DFT results

[DFT-HSE06] Ti3V2MoB12 (P6/mmm): shear modulus in HSE06 = 266 GPa, Young's modulus in HSE06 = 614 GPa